Computed values

crystal, symmetry, system, functional, remark, energy of substitution [eV]
cubic Au1 Ca4 Mg1, F-43m, "Cu-for-Mg substitution, 1 in 4", GGA-PBEsol, -, 0.6
rhombohedral Br3 In1 Tl1, R3, "Al-for-Tl substitution (site 1 of 2), 1 in 6", PET-OMAD-S (machine-learned potential), -, 1.5
Ni2In-type MnCoGe, -, "vanadium-for-Mn substitution, 1 in 12", PET-OMat-S (machine-learned potential), -, -0.2
CdF2, P42/mnm, "Ga substituting for Cd, 1 in 8", MACE-MPA-0+D3(BJ) (machine-learned potential), -, -1.1
monoclinic Al5 Cu3 Ir2, C2/m, "Ag-for-Cu substitution (10-fold site), 1 in 12", PET-OMAD-S (machine-learned potential), -, 0.5
hexagonal Bi3 O1 Se3, P6_3/m, "Cl-for-O substitution, 1 in 4", LDA, doubtful: it includes the strain energy of another functional's geometry, 1.6
Mo2V2S7Se, P1, "Sb substituting for S (site 1 of 7), 1 in 14", PET-OMat-S (machine-learned potential), doubtful: it includes the strain energy of another functional's geometry, 2.1
Nb2CuAl3, R-3m, "Si substituting for Al, 1 in 12", HSE, doubtful, 0.0
monoclinic F6 In1 Ti1 Tl1, Cm, "Cl-for-F substitution (site 3 of 4), 1 in 24", LDA, doubtful: it includes the strain energy of another functional's geometry, 2.3
monoclinic Nb5 Ru1, C2/m, "Ta-for-Nb substitution (site 1 of 3), 1 in 20", optB88-vdW, doubtful: it includes the strain energy of another functional's geometry, -0.1
Pd2Ag7, P-62m, "Li substituting for Ag (13-fold site), 1 in 21", HSE, -, -0.6
cubic Cu2 O1 Ti4, Fd-3m, "Ge-for-Cu substitution, 1 in 8", MACE-MPA-0 (machine-learned potential), -, -0.8
monoclinic Mo1 O4 Zn1, P2/c, "Pd-for-Zn substitution, 1 in 4", r2SCAN+D3(BJ)-ATM, -, 3.1
tetragonal Nb4 Pt3 Rh1, P4/mmm, "Ti-for-Nb substitution (next to 4 Nb and 8 Pt), 1 in 16", PET-OMat-S (machine-learned potential), -, -0.4
cubic Fe1 Hf1 Zn4, F-43m, "Ti-for-Hf substitution, 1 in 4", r²SCAN, "doubtful: a missing or small moment may come from starting with too little spin, or none", 0.4
4Hb-TaSe2, -, "Te-for-Se substitution (site 1 of 2), 1 in 24", r²SCAN, doubtful: it includes the strain energy of another functional's geometry, 0.9
C15 TiCr2, -, "Sb-for-Ti substitution, 1 in 8", r²SCAN, -, 0.5
SiGeO4, Cmmm, "Sb substituting for Si, 1 in 4", r²SCAN, doubtful: it includes the strain energy of another functional's geometry, 6.6
Tl4ZrS4, C2/m, "P substituting for S (2-fold site), 1 in 12", r²SCAN, doubtful: it includes the strain energy of another functional's geometry, 2.6
InAl3P2As2, P3m1, "S substituting for P (next to 1 Al and 3 In), 1 in 18", HSE, doubtful: it includes the strain energy of another functional's geometry, 0.5
MgNi2SbO6, R3, "Cu substituting for Ni (site 2 of 2), 1 in 8", r²SCAN, doubtful, 1.0
orthorhombic Al1 O3 Y1, Pnma, "Sn-for-Y substitution, 1 in 8", optB88-vdW, doubtful: it includes the strain energy of another functional's geometry, 7.4
orthorhombic Al1 As6 Ga2 In3, Pmm2, "Si-for-Ga substitution, 1 in 4", optB86b-vdW, doubtful: it includes the strain energy of another functional's geometry, 1.1
cubic C1 Mg1 Ti3, Pm-3m, "Sn-for-Mg substitution, 1 in 8", optB86b-vdW, doubtful: it includes the strain energy of another functional's geometry, -1.9